Q: What does DFT-r2SCAN give for AsPd8Si2 (C2/m)?
A: The reflectance (λ = 450 nm) is 49 %, the reflectance (λ = 550 nm) is 54 %, the reflectance (λ = 633 nm) is 53 % and the reflectance (λ = 650 nm) is 54 %.

Task: estimate the r2SCAN+rVV10 result for C12H21NO2 (Cc).
Answer: conduction-band density-of-states effective mass 2.9 mₑ, electron effective density of states (Nc) at 300 K 1.3e+20 cm^-3, energy separation between the two lowest conduction bands 0.13 eV, valence-band hole effective mass 8.6 mₑ, density of states effective mass of holes 10 mₑ and valence band effective density of states Nv at 300 K 8e+20 cm^-3

Q: What does DFT-r2SCAN give for CoFeN2 (R3m)?
A: The unscreened Drude plasma frequency ħω_p is 2.70 eV, the lowest volume plasmon energy Ep is 17.98 eV, the solar absorptance at zero transmittance is 44 %, the visible transmittance T_vis at a film thickness of 10 nm is 24 % and the mean interband ε″ (800–2500 nm) is 32.

Task: estimate the r2SCAN+rVV10 result for Ba8BiP4 (C2/m).
Answer: nearest-neighbour Ba–P distance 3.08 Å and nearest-neighbour Ba–Bi distance 3.55 Å